Simulation summary

r²SCAN+rVV10 predicts that a w-Al<sub>0.86</sub>B<sub>0.14</sub>N(0001) parallel-plate capacitor (MoSi<sub>2</sub>(110) plates, shorted, V = 0) (8 cation planes thick, ordered alloy with zigzag chains of the rarer cation, tetragonal MoSi2 strained to fit the film, abrupt single-domain model, at the interface that the polarization points away from) (remark: not checked against measurements; an electrode reconstructed) has an areal density of Al(film)–Si(electrode) contacts of 3.6 per nm², a minimum distance between Al in the film and Si in the electrode of 2.71 angstrom, a mean separation of film Al and electrode Si atoms in contact across the interface of 2.74 angstrom, an areal density of Al(film)–Mo(electrode) contacts of 9.0 per nm², a minimum distance between Al in the film and Mo in the electrode of 2.79 angstrom and a mean separation of film Al and electrode Mo atoms in contact across the interface of 3.07 angstrom.